Computed values

With HSE12s, we obtain for rhombohedral NbBi<sub>2</sub>LiO<sub>6</sub> (space group R3, no. 146) (R3 order with 40% unlike pairs) (remark: doubtful: it includes the strain energy of another functional's geometry) a total energy with respect to the R3 configuration with 71% unlike-atom pairs of 69.81 meV per atom.
With mBEEF, we obtain for rhombohedral SnLa<sub>2</sub>SrO<sub>6</sub> (space group R3, no. 146) (R3 order with 40% unlike pairs) (remark: doubtful: it includes the strain energy of another functional's geometry) a total energy with respect to the R3 configuration with 71% unlike-atom pairs of 14.52 meV per atom.